Calculated properties

With HSE06+D3(BJ), we obtain for 3R-MoS2 (R3m) (-2.4% biaxial strain in the (0001) plane, other dimensions held) a calculated energy band gap of 1.5 eV.